the aqueous cleavage of the Si-O bond of Si(OSiH3)(OH)2-OSiH3 (a cluster model of SiO2) by water, 6 further explicit waters, in pure water, associative path by ωB97M-V/SMD//B3LYP-D4 (remark: this method missed its lab check) -> activation free energy at 25 °C (largest rise from the reactants or any earlier minimum) 76.8 kJ mol⁻¹, log10 of the Eyring rate constant per bond (s⁻¹) in pure water at 25 °C -0.7
MoO2I2(ads) → MoOI2(ads) + O(ads) on Mo(110) at a Zn precoverage of 14.3 nm⁻², surface cell area 1.12 nm² by rev-vdW-DF2 (remark: DFT didn't follow the whole path) -> TS Mo···O distance (bond cleavage) 3.00 Å, imaginary frequency of the transition state (magnitude, rigid slab) 28 1/cm, transition-state net Bader charge of the adsorbate -1.34 e, ZPE correction to Ea,fwd -0.01 eV
interstitial C at the Σ5 (310)[001] symmetric tilt grain boundary in θ-CuAl2, 1.1 solute atoms per nm² by r²SCAN (remark: not checked against measurements; may include another fault beside the boundary) -> segregation energy at the most favorable site relative to the corresponding bulk CuAl2 site, negative if segregating -0.29 eV
α-cristobalite SiO2(101) with 4.9 Q³ silanols/nm², C atom (in C12H21O5Ti; bonded to 3 H and C; C-C 1.51 Å; one of 4 alike) of the adsorbed product of the step O-Ti(C5Me5)(OMe)2* + O3 → O-Ti(OMe)2(C5Me5O3)* (earlier: Ti(C5Me5)(OMe)3 binds at O-H and loses OMe as MeOH), surface concentration Γ = 0.61 nm⁻² by HSE06 ΔSCF on r2SCAN+rVV10 geometries (remark: its lab check passed, but had no case like this; the product may have lower forms) -> C 1s binding energy (referenced to the vacuum level of the adsorbate-free surface, calibrated to one measured line) 290.28 eV
α-GaN, mercury substituting for gallium, charge 0, spin 1/2, about Cs symmetry, nucleus: Ga with 4 N at 1.93 to 1.94 Å, 1.94 Å from the atom with the most spin, mean of 2 alike by PBEsol on HSE06 geometries (remark: the isotropic part lacks core polarization) -> A_iso(⁶⁹Ga) -52.4 MHz, ⁶⁹Ga anisotropic hyperfine parameter b (A∥ = a + 2b) 1.82 MHz
Al diffusion along the Σ13 (510)[001] symmetric tilt grain boundary in fcc Cu by r²SCAN (remark: this method missed its lab check) -> relative stability of substitutional Al (energy above the lowest-energy Al state there) 0.00 eV, ΔE(Al_Cu–V_Cu) vs. the lowest-energy Al configuration there 0.31 eV, relative energy of the Al interstitial or interstitialcy, referenced to the most stable Al state there 0.23 eV
gaseous methyl isocyanide (CNMe), C atom (bonded to 3 H and N), in the isolated-molecule limit by CCSD(T) with a fixed core hole on r2SCAN+rVV10 geometries -> shift in C 1s core ionisation energy relative to carbon attached to 4 H in CH4 gas 2.56 eV
m-HfO2, zirconium–scandium defect pair (Zr_Hf–Sc_Hf), charge 0, spin 1/2, about C1 symmetry, nucleus: Zr with 7 O at 2.02 to 2.28 Å, part of the defect, 3.77 Å from the atom with the most spin by PBEsol on HSE06 geometries (remark: the isotropic part is numerically unsure by about 3 MHz; the isotropic part lacks core polarization) -> ⁹¹Zr Fermi contact term A_iso 1.24 MHz
bixbyite In2O3 (Ia-3), zinc–gallium defect pair (Zn_In–Ga_In), charge 0, spin 1/2, on the In site with 6 O at a mean 2.18 Å and the In site with 6 O at a mean 2.19 Å, about C1 symmetry, nucleus: In with 6 O at 2.13 to 2.27 Å, 4.83 Å from the atom with the most spin by HSE06 (remark: a lower, rearranged state exists) -> local spin population from Voronoi analysis 0.000 electrons, local s-channel spin population (PAW-sphere projection) -0.001 electrons, d-projected spin magnetization within the atom's PAW sphere 0.001 electrons
CH3/Ir(100) adsorption system by detailed balance with unit sticking on r2SCAN+rVV10//rev-vdW-DF2 (remark: the same calculation in rev-vdW-DF2 missed its lab check on binding energies) -> log10 of the rate constant for desorption in s⁻¹ at 200 °C -7.8, log10 of the rate constant for desorption in s⁻¹ at 300 °C -3.6, log10 of the rate constant for desorption in s⁻¹ at 400 °C -0.6
corundum (Al2O3), silicon–gallium defect pair (Si_Al–Ga_Al), charge -1, atom: Si with 6 O at 1.79 to 1.86 Å, part of the defect by HSE06 ΔSCF on r2SCAN geometries (remark: such values missed their lab check; the frozen core may make Si's shifts 10 to 20% too large) -> Si 2p XPS chemical shift vs. Si on the Al site (q = +1) -1.08 eV
amorphous InGaZnO_x (In/Ga/Zn molar ratio 10/1/1), O atom (of those within 4 Å) whose 1s level changes most at an O vacancy (charge +2) by LAK with a full core hole on r2SCAN geometries (remark: such values missed their lab check; a learned potential made the glass; some sites aren't minima in HSE06; some sites include a lasting rearrangement of the glass) -> 33-site average of the O K-edge NEXAFS centroid shift with respect to the same atom in the defect-free cell -0.14 eV, ΔE_centroid (O K-edge XAS, same atom with defect minus without, min over 33 sites) -0.89 eV, O K-edge absorption centroid shift relative to the same atom without the defect, maximum over 33 sites 0.72 eV, standard deviation (1σ) of the O K-edge absorption centroid shift over 33 sites 0.30 eV, ΔE_centroid(O K-edge), defect minus pristine at the same atom, mean of 3 sites bonded to 2 In, 1 Ga and 1 Zn -0.39 eV, average defect-induced shift in the spectral centroid of the O K edge, same atom with and without the defect, for the 6 absorbing sites bonded to 3 In 0.06 eV
aqueous cleavage of the Si-Si bond of Si(OH)3-SiH2PH2 (a cluster model of phosphorus-doped silicon) by HF, 3 extra explicit H2O, [etchant] = 1 M, associative pathway by ωB97M-V/SMD//B3LYP-D4 (remark: this method missed its lab check) -> activation free energy at 25 °C (largest rise from the reactants or any earlier minimum) 76.0 kJ mol⁻¹, log10 of the pseudo-first-order Eyring rate constant per bond in s⁻¹ at 25 °C and 1 mol/L etchant -0.5, per-bond log_10(k_TST/L mol⁻¹ s⁻¹) at 25 °C in the dilute limit -0.5
aluminum nitride (AlN) (P63mc), decohesion at a (10-10) layer of zinc atoms substituting for aluminum, hexagonal wurtzite, zinc sheet concentration 1.62 atoms per nm² or 1 for every 4 primitive 2D cells, uncharged cell, split between atomic planes spaced 1.79 Å, each surface exposing both Al and N by r²SCAN (remark: not checked against measurements; may depend on the slab's thickness) -> change in relaxed ideal work of fracture per Zn atom (energy at the new surface minus that in the bulk, negative if embrittling) -1.57 eV, change in relaxed work of separation ΔW_sep/W_sep,0 relative to the pure crystal -8.4 %, ideal work of separation to form two relaxed surfaces 4.44 J/m2
amorphous gallium-zinc oxide (1:5 Ga:Zn), O atom (bonded to 1 Ga and 3 Zn at 1.85 to 2.11 Å), melt-quench model no. 3, without defects by r²SCAN (remark: such values missed their lab check; a learned potential made the glass) -> ¹⁷O quadrupolar coupling constant C_Q -2.95 MHz, asymmetry parameter η of the electric field gradient tensor 0.42
amorphous indium-zinc oxide (5:1 In:Zn), O atom (bonded to 4 In; 3.25 Å from the defect) at interstitial H (charge -1; as H on metal; nearest metals In at 1.7 Å, In at 1.8 Å, In at 2.7 Å, Zn at 3.4 Å and Zn at 3.6 Å) by r²SCAN (remark: such values missed their lab check; a learned potential made the glass; usually not the lowest form at this charge) -> ¹⁷O quadrupolar coupling constant C_Q -1.65 MHz, asymmetry parameter η of the electric field gradient tensor 0.77